Calculated properties

r²SCAN+rVV10 gives CdAl4P4Se [Cm] a theoretical density of 3.24 g/cm^3, an energy relative to the most stable decomposition products of 25 meV per atom and a cohesive energy of the solid of 4.02 eV per atom.
DFT (r2SCAN) predicts that Zn₄Ni₃Li₂ [P3̄m1] has a theoretical density of 7.03 g/cm^3, an energy relative to the most stable decomposition products of 40 meV per atom, a cohesive energy of the solid of 2.74 eV per atom and a DOS at EF of 0.43 per eV per atom.
DFT (r2SCAN) gives AlZn₃Sr₄ [Pmm2] a theoretical density of 3.74 g/cm^3, an energy relative to the most stable decomposition products of 19 meV per atom, a cohesive energy of the solid of 2.09 eV per atom and a DOS at EF of 0.75 per eV per atom.
DFT (r2SCAN) gives HgCd3O4 [Pmn21] a theoretical density of 7.53 g/cm^3, an energy relative to the most stable decomposition products of 113 meV per atom and a cohesive energy of the solid of 2.82 eV per atom.
r²SCAN+rVV10 predicts that AgSi2P3 [Cc] has a theoretical density of 3.70 g/cm^3, an energy relative to the most stable decomposition products of 8 meV per atom and a cohesive energy of the solid of 4.05 eV per atom.
DFT (r2SCAN) gives SnAsTe₃ [R3m] a theoretical density of 6.18 g/cm^3, an energy relative to the most stable decomposition products of 34 meV per atom, a cohesive energy of the solid of 2.66 eV per atom and a DOS at EF of 0.48 per eV per atom.
DFT (r2SCAN) gives Bi₃PbO₇ [C222₁] a theoretical density of 9.34 g/cm^3 and a cohesive energy of the solid of 3.79 eV per atom.
hybrid DFT (HSE06) predicts that Sc₆La₁₇CaO₃₆ [P1] has a theoretical density of 5.50 g/cm^3 and an energy relative to the most stable decomposition products of 57 meV per atom.
DFT (r2SCAN) predicts that BeTl₂SiTe₄ [I4̄2m] has a theoretical density of 6.56 g/cm^3, an energy relative to the most stable decomposition products of 19 meV per atom and a cohesive energy of the solid of 3.02 eV per atom.
DFT (r2SCAN) predicts that Hg2Nb2O7 [Fd-3m] has a theoretical density of 8.06 g/cm^3, an energy relative to the most stable decomposition products of -11 meV per atom and a cohesive energy of the solid of 5.06 eV per atom.
r²SCAN+rVV10 predicts that ilmenite-type SnZnO₃ has a theoretical density of 6.83 g/cm^3, an energy relative to the most stable decomposition products of 47 meV per atom and a cohesive energy of the solid of 4.53 eV per atom.
r²SCAN+rVV10 gives InZr₂N [P6₃/mmc] a theoretical density of 7.45 g/cm^3, an energy relative to the most stable decomposition products of -15 meV per atom, a cohesive energy of the solid of 6.10 eV per atom and a DOS at EF of 0.40 per eV per atom. Experimentally, InZr2N (P63/mmc) has a density of 7.53 g/cm³ (hexagonal, X-ray density).
DFT-PBEsol gives WB₄ [P6₃/mmc] a theoretical density of 9.23 g/cm^3, an energy relative to the most stable decomposition products of -11 meV per atom and a DOS at EF of 0.10 per eV per atom.
r²SCAN+rVV10 gives BiSn₂Ga [I4̄2d] a theoretical density of 6.42 g/cm^3, an energy relative to the most stable decomposition products of 50 meV per atom, a cohesive energy of the solid of 3.05 eV per atom and a DOS at EF of 0.09 per eV per atom.
r²SCAN+rVV10 gives SnZn₂S₄ [I4̄2m] a theoretical density of 4.07 g/cm^3, an energy relative to the most stable decomposition products of 49 meV per atom and a cohesive energy of the solid of 3.44 eV per atom.
r²SCAN+rVV10 gives Sn3Se3S [P21/m] a theoretical density of 5.66 g/cm^3, an energy relative to the most stable decomposition products of 34 meV per atom and a cohesive energy of the solid of 3.53 eV per atom.